First-principles data

PBE gives MnZnOTe [P3m1] (+2% biaxial strain in the (0001) plane) an electronic density of states near the Fermi level (within about 0.2 eV) of 0.047 states/eV per atom, a spin polarization near the Fermi level of 72.41 %, a largest single-site spin moment (m_max) of 4.443 μ_B, an E_strain of 4.502 meV atom⁻¹ and a mean biaxial stress (tension positive) of 1.865 GPa.
LDA gives orthorhombic GeSi [#45] an electronic density of states near the Fermi level (within about 0.2 eV) of 0.186 states/eV per atom.
PBE predicts that trigonal C3Ge2Si4Sn [#156] has an electronic density of states near the Fermi level (within about 0.2 eV) of 0.224 states/eV per atom.
PBEsol predicts that CuAl2-type NiTa2 [#140] has an electronic density of states near the Fermi level (within about 0.2 eV) of 1.004 states/eV per atom, an intraband plasma frequency ωp (isotropic average) of 3.981 eV, an in-plane Drude plasma frequency of 3.725 eV, a Drude ħω_p (c-axis component) of 4.449 eV, a direction-averaged ρλ of 9.838 10⁻¹⁶ Ω m² and an ab-plane ρ × λ of 11.01 10⁻¹⁶ Ω m².